Computed values

Ba2Ag2SeTeF2 (P4mm), Bi substituting for Se, 1 in 4 | HSE06 | theoretical width of the largest electronic gap close to EF: 1.517 eV | theoretical energy of the lowest unoccupied state relative to the highest occupied state: 0.000 eV | highest spin magnetic moment among all atomic sites: 0.245 μ_B
ordered CuAlS1.5Te0.5 (C2, No. 5), I substitutional on S (site 1 of 2), 1 in 12 | r2SCAN+rVV10 | theoretical width of the largest electronic gap close to EF: 0.728 eV | theoretical energy of the lowest unoccupied state relative to the highest occupied state: 0.000 eV
ordered Zr0.5Ti0.5SiO4 (Cm, No. 8) | r2SCANh | theoretical width of the largest electronic gap close to EF: 4.445 eV | theoretical energy of the lowest unoccupied state relative to the highest occupied state: 4.445 eV
trirutile MgBi2O6 | HSE06 | theoretical width of the largest electronic gap close to EF: 1.028 eV | theoretical energy of the lowest unoccupied state relative to the highest occupied state: 1.028 eV [expt.: optical gap = 1.8 eV (diffuse reflectance)]
BeP2 (C2/c, No. 15) | HSE06 | theoretical width of the largest electronic gap close to EF: 1.601 eV | theoretical energy of the lowest unoccupied state relative to the highest occupied state: 1.601 eV
Ba3MoO6 (P2_1/c, No. 14), Sr substitutional on Ba (6-fold site), 1 in 12 | r²SCAN | theoretical width of the largest electronic gap close to EF: 2.483 eV | theoretical energy of the lowest unoccupied state relative to the highest occupied state: 2.483 eV
ordered SnSe1.5Te0.5 (Pm, No. 6) | N12-SX | theoretical width of the largest electronic gap close to EF: 0.406 eV | theoretical energy of the lowest unoccupied state relative to the highest occupied state: 0.406 eV
weissbergite (TlSbS2) (P-1), As substituting for S (site 4 of 4), 1 in 16 | RS-DDH | theoretical width of the largest electronic gap close to EF: 0.511 eV | theoretical energy of the lowest unoccupied state relative to the highest occupied state: 0.198 eV | total magnetic moment per cell: 1 μ_B | highest spin magnetic moment among all atomic sites: 0.280 μ_B [expt.: undoped TlSbS2 (P-1): band gap = 1.54 eV (300 K, indirect, electroabsorption)]